First-principles data

## gas-phase reaction SeHMe → SeMe + H
PBE0-D3(BJ) results
initial-state Se-H bond length for the ligand that is lost: 1.466 Å
summed Wiberg-Mayer bond order to the departing ligand: 0.98
relaxed force constant of the bond that breaks: 346 N/m
net charge on the dissociating ligand in the undissociated reactant from Bader analysis: -0.11 e
vertical bond dissociation energy, electronic energy only: 335 kJ mol⁻¹